Simulation summary

At the LDA level, a (110)-oriented Al2 Rh1 Ru1 surface in No. 225 (4.2 Å film) shows an E_vac − E_F of 5.02 eV.

According to vdW-DF-cx, a (100)-oriented Ca2 Cu1 Pd2 surface in No. 43 (7.2 Å film) has an E_vac − E_F of 2.88 eV.